Compound & Symmetry & Theory & Remark & Result & expt. \\
\hline
film of TaC (100) on Cu2ZnGeTe4 (001) & - & r2SCAN+rVV10 with HSE06 band edges & this method failed a lab check: a barrier's change between two metals on one substrate & n-type SBH 0.0127 eV; p-type SBH 0.377 eV & - \\
interface of In0.1875Al0.125Ga0.6875As0.5P0.5 with In0.1875Ga0.8125As0.8125P0.1875, coherently strained to (001)-oriented GaAs & - & HSE06 + SOC & - & ΔEc (second layer relative to the first layer) -0.308 eV; ΔEv (first layer relative to the second layer) -0.238 eV; theoretical Eg(first layer) 1.78 eV; theoretical Eg(second layer) 1.23 eV & - \\
TiPtGe (110) grown on Sr2SnS4 (100) & - & r2SCAN+rVV10 & - & work per unit area to separate the interface into two free surfaces 1.44 J/m²; shortest interatomic distance across the interface 2.23 Å; interfacial dipole energy 0.874 eV & - \\
interface of Ge with In0.375Al0.25Ga0.375As0.5625P0.4375, coherently strained to (110)-oriented Ge & - & HSE06 + SOC & this method failed a lab check: barrier for electrons & ΔEc (second layer relative to the first layer) 0.208 eV & - \\
HfS3 (001) with a Cs2PtCl6 (110) overlayer & - & r2SCAN+rVV10 with HSE06 band edges & - & ΔEv (film relative to the substrate) -1.17 eV; ΔEc (film relative to the substrate) 0.0510 eV & - \\
Ag3PS4 (110) with a monoclinic HfO2 (10-1) overlayer & - & r2SCAN+rVV10 with HSE06 band edges & - & ΔEv (film relative to the substrate) -2.02 eV; ΔEc (film relative to the substrate) 1.35 eV & - \\
P63/mmc Hf(0001) on Fd-3m Si(100) & - & r2SCAN+rVV10 with HSE06 band edges & this method failed a lab check: a barrier's change between two metals on one substrate & n-type SBH 0.545 eV; p-type SBH 0.571 eV & Hf on Si: Schottky barrier for electrons 0.58 eV (300 K, n-type; average where reported values spread), Schottky barrier for holes 0.9 eV (p-type) \\
NbSb on amorphous SiO2 & - & r2SCAN with HSE06 band edges & a learned potential made the glass; doubtful & p-type SBH 4.80 eV & - \\
Bi2Te2Se (0001) with an AlSb (111)A overlayer, fit 2 & - & r2SCAN+rVV10 with HSE06 band edges & - & ΔEv (film relative to the substrate) 1.02 eV; ΔEc (film relative to the substrate) 2.28 eV & - \\
Cu3ScO6 & Cmmm, #65 & r²SCAN & - & bulk elastic modulus 194 GPa & - \\
tetragonal GeO2 (110) with a RbTmO2 (10-14) overlayer & - & r2SCAN+rVV10 with HSE06 band edges & 4f levels left out & ΔEv (film relative to the substrate) 0.860 eV; ΔEc (film relative to the substrate) 2.23 eV & - \\
SrPd5 (0001) grown on CaF2 (110) & - & r2SCAN+rVV10 & - & shortest interatomic distance across the interface 2.43 Å; interfacial dipole energy 1.40 eV & - \\
film of BaNb4O6 (001) on CuGaTe2 (110) & - & r2SCAN+rVV10 with HSE06 band edges & this method failed a lab check: a barrier's change between two metals on one substrate & n-type SBH 0.567 eV; p-type SBH 0.632 eV & - \\
MgWO4 (010) grown on TiO2 (100) [P4_2/mnm] & - & r2SCAN+rVV10 & - & work per unit area to separate the interface into two free surfaces 0.426 J/m²; shortest interatomic distance across the interface 2.05 Å; interfacial dipole energy -0.506 eV & - \\
GaAs/Al0.3125Ga0.6875As0.75P0.25 on GaAs(110) & - & HSE06 + SOC & - & ΔEc (second layer relative to the first layer) 0.308 eV; ΔEv (first layer relative to the second layer) 0.264 eV; theoretical Eg(first layer) 1.30 eV; theoretical Eg(second layer) 1.88 eV & - \\
Sn (110) grown on Ni3B (010), fit 2 & - & r2SCAN+rVV10 & - & work per unit area to separate the interface into two free surfaces 3.41 J/m²; shortest interatomic distance across the interface 2.45 Å; contact potential difference Φ(film) − Φ(substrate) -0.367 eV & - \\
Fm-3m TiC(100) on Fd-3m Si(100) & - & r2SCAN+rVV10 & - & shortest interatomic distance across the interface 1.86 Å; interfacial dipole energy 0.0556 eV & - \\
Ba3Sn2O7 & I4/mmm, #139 & HSE & - & theoretical smallest direct band-gap energy Eg,dir 3.87 eV; theoretical band gap with SOC 3.54 eV & - \\
Sr2NBr (10-14) with a HfS2 (0001) overlayer & - & r2SCAN+rVV10 with HSE06 band edges & - & ΔEv (film relative to the substrate) -1.01 eV; ΔEc (film relative to the substrate) -2.04 eV & - \\
Si (110) with a CdBr2 (0001) overlayer, fit 3 & - & r2SCAN+rVV10 with HSE06 band edges & - & ΔEv (film relative to the substrate) -2.54 eV; ΔEc (film relative to the substrate) 0.229 eV & - \\
SrH2 (100) grown on ZnSnSb2 (110) & - & r2SCAN+rVV10 & - & work per unit area to separate the interface into two free surfaces 0.870 J/m²; shortest interatomic distance across the interface 1.67 Å; interfacial dipole energy -0.792 eV & - \\
CaBr2 (100) with a GaS (0001) overlayer & - & r2SCAN+rVV10 with HSE06 band edges & - & ΔEv (film relative to the substrate) 2.37 eV; ΔEc (film relative to the substrate) -1.24 eV & - \\
YB4 (110) grown on Hf (10-10) & - & r2SCAN+rVV10 & - & work per unit area to separate the interface into two free surfaces 4.20 J/m²; shortest interatomic distance across the interface 2.33 Å; contact potential difference Φ(film) − Φ(substrate) 0.768 eV & - \\
Fd-3m Si(110) on Pmc21 AlInN2(100) [wurtzite (11-20)] & - & r2SCAN+rVV10 with HSE06 band edges & - & ΔEv (film relative to the substrate) 1.27 eV; ΔEc (film relative to the substrate) -0.126 eV & - \\